Computed values

## rhombohedral BiInSe₃ (space group R3m)
r2SCAN+rVV10 results
ΔH_f: -0.55 eV/atom

## Sr2Ca2P2O (space group I4/mmm)
r2SCAN+rVV10 results
ΔH_f: -1.96 eV/atom

## tetragonal GeO₄Th (space group I4₁/amd)
r²SCAN results
ΔH_f: -3.02 eV/atom

## monoclinic HNiO₂ (space group Cm)
r2SCANh results
ΔH_f: -1.12 eV/atom
expt.: HNiO2 (phase not stated): formation enthalpy = -391.2 kJ/mol (298 K)

## orthorhombic Ag₂O₄Se (space group Fddd)
r²SCAN results
ΔH_f: -0.54 eV/atom
expt.: formation enthalpy = -420.5 kJ/mol, or -0.6226 eV/atom (298 K)

## orthorhombic BrIn (space group Cmcm)
r2SCAN+rVV10 results
ΔH_f: -0.74 eV/atom
expt.: formation enthalpy = -41.9 kcal/mol, or -0.908 eV/atom (298 K)

## monoclinic N₆Sc₅Ta (space group C2/m)
PBEsol results
ΔH_f: -2.01 eV/atom

## monoclinic Rb₂Mn₂C₁₂O₁₂·2H₂O (space group P2₁/c)
r²SCAN results
ΔH_f: -1.12 eV/atom

## Sc4Hf12H (space group P3m1), no spin
r²SCAN results
ΔH_f: -0.04 eV/atom

## tetragonal BCuHg₂Se₄ (space group I4̄)
r²SCAN results
ΔH_f: -0.21 eV/atom

## orthorhombic AlDyO₃
r²SCAN results
ΔH_f: -3.67 eV/atom
expt.: formation enthalpy = -1794.6 kJ/mol (perovskite, 298 K)

## cubic AlF₆Sc (space group Fm3̄m)
r²SCAN results
ΔH_f: -4.07 eV/atom

## orthorhombic Pd₇Ti₃ (space group Pmmm)
r²SCAN results
ΔH_f: -0.60 eV/atom

## cubic BaNbO₃
PBEsol results
ΔH_f: -2.96 eV/atom

## triclinic Ca₈CdCo₇La₈Nb₈O₄₈ (space group P1)
r2SCAN+U results
ΔH_f: -3.04 eV/atom

## tetragonal Mg₁₆P₃₂Sn₁₅Zr (space group I4̄)
r2SCANh results
ΔH_f: -0.45 eV/atom

## rock-salt LuBi (space group Fm-3m)
r²SCAN results
ΔH_f: -0.91 eV/atom

## triclinic AlBa₈F₄₀Rh₇ (space group P1̄)
r²SCAN results
ΔH_f: -2.98 eV/atom

## CaCo3O(PO4)3 (space group P21/m)
r2SCANh results
ΔH_f: -2.17 eV/atom

## orthorhombic BIrLi (space group Fddd)
r²SCAN results
ΔH_f: -0.57 eV/atom

## Ba4VN4 (space group P-1)
r²SCAN results
ΔH_f: -1.04 eV/atom

## CrAl15Sb12As4 (space group R3m)
HSEsol results
ΔH_f: -0.27 eV/atom

## triclinic Al₈AsIn₃Sb₁₂ (space group P1)
HSEsol results
ΔH_f: -0.17 eV/atom

## Rb2AgAu3I8 (space group C2/c)
r2SCAN+rVV10 results
ΔH_f: -0.59 eV/atom